Computed values

Experimentally, undoped AgInS2 (tetragonal chalcopyrite, I-42d) has a band gap of 1.87 eV. Ag-site Nb in chalcopyrite silver indium disulfide in I-42d (sublattice concentration 1/8) was studied in PBEsol (remark: doubtful: the moment doesn't fit the electron count, so bands are partly filled on this k-mesh), where its theoretical largest gap near EF equals 0.339 eV and its theoretical ε(lowest unoccupied) − ε(highest occupied) equals 0.000 eV.